First-principles data

DD-PBE0 on HSE06 geometries run on wurtzite AlN (space group P63mc), B on Al's site next to C on N's site, charge 0, spin 1/2, about C1 symmetry, nucleus: N with 1 B at 1.66 Å and 3 Al at 1.91 to 1.92 Å, 2.66 Å from the atom with the most spin finished: isotropic hyperfine parameter A_iso of ¹⁴N = 7.71 MHz, axial part b of the ¹⁴N hyperfine interaction (A∥ = a_iso + 2b) = 2.09 MHz, ¹⁴N nuclear quadrupole coupling constant = 1.51 MHz, net spin within the atom's Voronoi cell = 0.037 electrons
r2SCAN on HSE06 geometries run on boron nitride (space group F-43m), v_B-S_N pair, charge +1, spin 1/2, about Cs symmetry, nucleus: N with 3 B at 1.53 to 1.55 Å, with the most spin, mean of 2 alike (remark: may be spin-contaminated; in a test radical the isotropic part was over 25% off the all-electron value) finished: isotropic hyperfine parameter A_iso of ¹⁴N = 58.3 MHz, axial part b of the ¹⁴N hyperfine interaction (A∥ = a_iso + 2b) = 31.1 MHz
r2SCAN on HSE06 geometries run on wurtzite GaN (space group P63mc), B on Ga's site next to Li on Ga's site, charge -1, spin 1/2, about C1 symmetry, nucleus: N with 1 B at 1.65 Å and 3 Ga at 2.00 to 2.01 Å, 2.51 Å from the atom with the most spin (remark: in a test radical the isotropic part was over 25% off the all-electron value) finished: isotropic hyperfine parameter A_iso of ¹⁴N = 17.0 MHz, axial part b of the ¹⁴N hyperfine interaction (A∥ = a_iso + 2b) = 4.41 MHz
HSE run on monoclinic HfO2 (space group P21/c), Ca on Hf's site next to N on O's site, charge +2, spin 1/2, on the O site with 3 Hf at a mean 2.08 Å, about C1 symmetry, nucleus: N with 2 O at 1.35 to 1.36 Å, 2 Hf at 2.38 to 2.60 Å and 1 Ca at 2.49 Å, part of the defect and with the most spin finished: isotropic hyperfine parameter A_iso of ¹⁴N = 40.4 MHz, axial part b of the ¹⁴N hyperfine interaction (A∥ = a_iso + 2b) = 38.8 MHz, ¹⁴N nuclear quadrupole coupling constant = 4.98 MHz, ηQ = 0.29, net spin within the atom's Voronoi cell = 0.627 electrons, PAW-sphere s spin population of the atom = 0.022 electrons
PBEsol on HSE06 geometries run on cubic yttrium oxide (space group Ia-3), Si_Y-N_O pair, charge -1, spin 1/2, on the Y site with 6 O at a mean 2.28 Å, about C1 symmetry, nucleus: N with 1 Si at 1.74 Å and 3 Y at 2.41 to 2.47 Å, part of the defect, 4.38 Å from the atom with the most spin (remark: this charge is never the stable one) finished: isotropic hyperfine parameter A_iso of ¹⁴N = 1.86 MHz, axial part b of the ¹⁴N hyperfine interaction (A∥ = a_iso + 2b) = 0.07 MHz, ¹⁴N nuclear quadrupole coupling constant = 1.19 MHz, net spin within the atom's Voronoi cell = 0.002 electrons
HSE run on zircon (ZrSiO4), N_O-N_O pair, charge +1, spin 1/2, about C1 symmetry, nucleus: N with 1 N at 1.36 Å, 1 Si at 1.77 Å and 2 Zr at 2.25 to 2.43 Å, part of the defect, 1.36 Å from the atom with the most spin (remark: a lower, rearranged state exists) finished: isotropic hyperfine parameter A_iso of ¹⁴N = 12.7 MHz, axial part b of the ¹⁴N hyperfine interaction (A∥ = a_iso + 2b) = 12.9 MHz, ¹⁴N nuclear quadrupole coupling constant = 4.08 MHz, ηQ = 0.85, net spin within the atom's Voronoi cell = 0.243 electrons, PAW-sphere s spin population of the atom = 0.007 electrons
PBEsol on HSE06 geometries run on β-Si3N4 (space group P63/m), C on Si's site next to Ti on Si's site, charge -3, spin 1/2, about C1 symmetry, nucleus: N with 1 C at 1.43 Å, 1 Si at 1.70 Å and 1 Ti at 1.91 Å, 1.91 Å from the atom with the most spin finished: isotropic hyperfine parameter A_iso of ¹⁴N = -4.92 MHz, axial part b of the ¹⁴N hyperfine interaction (A∥ = a_iso + 2b) = -0.71 MHz, ¹⁴N nuclear quadrupole coupling constant = 2.49 MHz, net spin within the atom's Voronoi cell = -0.004 electrons
r2SCAN on HSE06 geometries run on cassiterite (tin dioxide), N_O-Al_Sn pair, charge -1, spin 1/2, about C2v symmetry, nucleus: N with 1 Al at 2.03 Å and 2 Sn at 2.11 Å, part of the defect and with the most spin (remark: in a test radical the isotropic part was over 25% off the all-electron value) finished: isotropic hyperfine parameter A_iso of ¹⁴N = 55.8 MHz, axial part b of the ¹⁴N hyperfine interaction (A∥ = a_iso + 2b) = 41.1 MHz